crystal & case & functional & remark & result \\
\hline
hydroxylated monoclinic HfO₂(-111) surface (2.3 terminal OH/nm², 2.3 bridging OH/nm²) & surface Hf atom (bonded to 6 O, and to N of the adsorbate; 1.7 Å below the adsorbate-free surface's top heavy atom; one of 2 alike) beside the adsorbed product of the step O-Hf(NMe2)3* → O-Hf(NMe2)(NMeCH2)* + HNMe2 (earlier: Hf(NMe2)4 binds at O-H and loses NMe2 as HNMe2), adsorbate coverage of 0.76 per nm² & HSE06 ΔSCF on r2SCAN+rVV10 geometries & its lab check passed, but had no case like this; the product may have lower forms; less sure for a transition metal in a compound & hafnium 4f7/2 core-electron binding energy shift (ΔCEBE) from the same level in the substrate -0.10 eV \\
Σ5(310)[001] symmetric tilt GB in fcc Ir & - & r2SCAN + Landauer transport & this method missed its lab check; may not be converged & specific resistance 0.792 fΩ m²; average reflection probability R 61.8 %; Landauer conductance per unit area 0.7800 ×10¹⁵ S/m² \\